Calculated properties

| compound | symmetry | case | theory | result |
|---|---|---|---|---|
| Fe4GeSi3 | R3 | +2% biaxial strain in the (0001) plane | MACE-MPA-0 (machine-learned potential) | volume per atom 11.6 A^3/atom |
| VGeSi | Fdd2 | - | GGA-PBEsol | volume per atom 13.3 A^3/atom |
| Ce3Tl | Pm-3m | ε_biax = +3% in the (001) plane | GGA-PBEsol | computed bandgap 0.00 eV |
| ordered NbAs0.25P0.75 | C2 | ε_biax = +0.5% in the (001) plane | GGA-PBE | energy difference ΔE with respect to the unstrained lattice 0.930 meV per atom; mean in-plane stress (negative in compression) 2.023 GPa |